{"compound": "amorphous HfO2 film on amorphous SiO2", "system": "O vacancy with added F (charge +1; 1.2 Å into the amorphous HfO2 from the interface; nearest its centre are F at 0.0 Å, Hf at 2.1 Å and Hf at 2.2 Å) in a stack", "method": "PBEsol on HSE06 geometries", "remark": "atoms' shifts narrowly missed their lab check; one small model of the interface; includes a wider rearrangement of the stack", "defect-induced initial-state ΔE_B(O 1s) for one atom at a distance of 3.4 Å from the defect center [eV]": -0.14, "defect-induced initial-state ΔE_B(Hf 4f) for one atom at a distance of 3.7 Å from the defect center [eV]": -0.13, "defect-induced initial-state ΔE_B(O 1s) for one atom at a distance of 3.7 Å from the defect center [eV]": 0.19, "defect-induced initial-state ΔE_B(Hf 4f) for one atom at a distance of 4.0 Å from the defect center [eV]": -0.10}
{"compound": "HfO2/SiO2 gate stack on Si(110)", "system": "interstitial H (charge +1; 2.4 Å into the amorphous HfO2 from the SiO2/HfO2 interface nearest the channel's lower face; nearest its centre are H at 0.0 Å, O at 1.0 Å and O at 2.3 Å) in a stack", "method": "PBEsol on HSE06 geometries", "remark": "atoms' shifts narrowly missed their lab check; one small model of the interface", "defect-induced initial-state ΔE_B(O 1s) for one atom at a distance of 3.5 Å from the defect center [eV]": 0.18, "change in O 1s binding energy on introducing the defect (initial-state model, single atom, lower in value of 2 kinds of site 3.6 Å from the defect centre) [eV]": 0.04, "defect-induced initial-state O 1s binding-energy shift for one atom 3.6 Å from the defect center (higher-valued of 2 site types at that distance) [eV]": 0.18, "defect-induced initial-state ΔE_B(Hf 4f) for one atom at a distance of 3.6 Å from the defect center [eV]": 0.04}